Computed values

When monoclinic ZnN$_2$H$_4$Te [P2$_1$] is calculated with r2SCAN and r2SCAN+rVV10, the refractive index for light polarized at θ = 1° from z and φ = 0° from x is 1.919, the index of refraction for b-polarized light is 2.192 and the refractive index for light polarized at θ = 89° from z and φ = 180° from x is 2.278.